Crystal & Space group & Case & Functional & Remark & Substitutional energy [eV] \\
\hline
potassium bromide & R-3m, #166 & Te replacing Br (Te$_\text{Br}$), (111)-oriented, in-plane biaxial strain of -2.4%, 1 of 16 sites doped & DFT (PBE) & - & 3.31 \\
Ga4NPAs2 & I-4 & O substituting for N, 1 in 4 & SevenNet-l3i5+D3(BJ) (machine-learned potential) & - & -1.80 \\
CuAu-I ordered In$_{0.5}$Ga$_{0.5}$As & P-4m2, #115 & Se replacing As (Se$_\text{As}$), 1 in every 16 substituted & PBEsol+D3(BJ) & doubtful: it includes the strain energy of another functional's geometry & 0.10 \\
Bi$_2$Pd & I4/mmm, #139 & Sb replacing Bi (Sb$_\text{Bi}$), (001)-oriented, in-plane biaxial strain of -1.2%, 1 of 18 sites doped & MACE-MPA-0 (machine-learned potential) & doubtful: it includes the strain energy of another functional's geometry & 0.01 \\
Cu3SbSe4 & I-42m & Ge substituting for Sb, 1 in 4 & PBE+D3(BJ) & doubtful: it includes the strain energy of another functional's geometry & -0.66 \\
GeSe & - & Cu substituting for Ge in a sheet, 1 in 16 & revPBE & doubtful: it includes the strain energy of another functional's geometry & 0.93 \\
HfCoNiSi2 & I-4m2 & Ga substituting for Si, 1 in 10 & PET-OMat-S (machine-learned potential) & - & 1.06 \\
BN & P-6m2 & C substituting for N (site 2 of 2), 1 in 18 & DFT (PBEsol) & doubtful: it includes the strain energy of another functional's geometry & 4.57 \\
beta-lithium phosphate & - & S replacing O (S$_\text{O}$) (site 2 of 3), 1 in every 16 substituted & DFT (PBEsol) & - & 3.86 \\
Li$_2$MgSi & P-43m, #215 & Zn replacing Li (Zn$_\text{Li}$) (site 1 of 3), 1 in every 16 substituted & PET-OMat-S (machine-learned potential) & - & 0.73 \\
willemite-II Si3N4 & I-43d & C substituting for N, 1 in 16 & RPBE & doubtful: it includes the strain energy of another functional's geometry & 2.86 \\
ordered Ga$_{0.5}$Al$_{0.5}$Sb & P-4m2, #115 & Zn replacing Ga (Zn$_\text{Ga}$), 1 in every 8 substituted & BLYP & doubtful: it includes the strain energy of another functional's geometry & 0.45 \\
In$_2$Ga$_2$Se$_3$Te & P3m1, #156 & As replacing Se (As$_\text{Se}$) (site 1 of 3), 1 in every 12 substituted & DFT (LDA) & doubtful: it includes the strain energy of another functional's geometry & 1.41 \\
Ta$_2$VC$_3$ & C2/m, #12 & Ti replacing Ta (Ti$_\text{Ta}$), 1 in every 10 substituted & DFT (PBEsol) & - & -0.80 \\
GaAlNP & Pmm2, #25 & Sn replacing Ga (Sn$_\text{Ga}$), 1 in every 8 substituted & DFT (LDA) & - & 1.29 \\
Hf$_3$Nb$_2$C$_5$ & C2/m, #12 & N replacing C (N$_\text{C}$) (site 3 of 3), 1 in every 15 substituted & SevenNet-l3i5 (machine-learned potential) & - & -1.46 \\
LuScTa$_2$O$_8$ & P2, #3 & Nb replacing Ta (Nb$_\text{Ta}$) (site 1 of 2), 1 in every 4 substituted & DFT (PBE) & doubtful & 0.70 \\
C15 ZrV$_2$ & - & Ta replacing Zr (Ta$_\text{Zr}$), 1 in every 8 substituted & DFT (PBEsol) & - & -0.29 \\
In$_5$AlP$_4$As$_2$ & P3m1, #156 & Si replacing As (Si$_\text{As}$) (next to 4 In), 1 in every 8 substituted & DFT (r2SCAN) & doubtful & 1.70 \\
sulphotsumoite (Bi$_3$Te$_2$S) & - & I replacing S (I$_\text{S}$), 1 in every 6 substituted & MACE-MPA-0 (machine-learned potential) & doubtful: it includes the strain energy of another functional's geometry & -0.49 \\
Hf$_2$Zr$_2$CN$_3$ & R-3m, #166 & W replacing Zr (W$_\text{Zr}$), 1 in every 8 substituted & DFT (r2SCAN) & - & 3.98 \\
CdZn$_2$S$_3$ & R3, #146 & Li replacing Zn (Li$_\text{Zn}$) (site 2 of 2), 1 in every 8 substituted & SevenNet-0 (machine-learned potential) & - & -0.18 \\
LiBeIrCu & F-43m & Pt substituting for Cu, 1 in 8 & DFT (PBEsol) & - & -0.86 \\
BaSr$_2$Ti$_3$O$_9$ & P-3m1, #164 & vanadium replacing Ti (site 1 of 2), 1 in every 9 substituted & DFT (PBE) & - & 2.26 \\
PtPdSi2 & Pmn21 & Ge substituting for Si (site 1 of 2), 1 in 16 & PET-MAD-S 1.6 (machine-learned potential) & - & 0.35 \\
Ge$_2$SbGaTe$_5$ & P3m1, #156 & Zn replacing Sb (Zn$_\text{Sb}$), 1 in every 4 substituted & PET-MAD-S 1.6 (machine-learned potential) & doubtful: it includes the strain energy of another functional's geometry & -0.28 \\
Ga$_2$AlN$_3$ & Immm, #71 & Cd replacing Ga (Cd$_\text{Ga}$), 1 in every 10 substituted & DFT (PBEsol) & - & 3.35 \\
tetragonal BaNi$_2$P$_4$ & - & La replacing Ba (La$_\text{Ba}$), 1 in every 4 substituted & MACE-MPA-0 (machine-learned potential) & - & -0.25 \\
GeSiCSn & P63mc & In substituting for Ge, 1 in 8 & vdW-DF-cx & doubtful: it includes the strain energy of another functional's geometry & 1.30 \\
ordered Sn$_{0.25}$Si$_{0.75}$O$_2$ & Immm, #71 & Ag replacing Si (Ag$_\text{Si}$) (6-fold site), 1 in every 12 substituted & DFT (PBE) & - & 9.37 \\
MoSSe & R3m, #160 & Br replacing S (Br$_\text{S}$), at a (0001) biaxial strain of -3% (ordered structure's axes), site fraction 1/12 & DFT (LDA) & doubtful: it includes the strain energy of another functional's geometry & 1.47 \\
TlInP$_2$S$_7$ & C2, #5 & As replacing P (As$_\text{P}$), 1 in every 6 substituted & DFT (r2SCAN) & doubtful: it includes the strain energy of another functional's geometry & 1.11 \\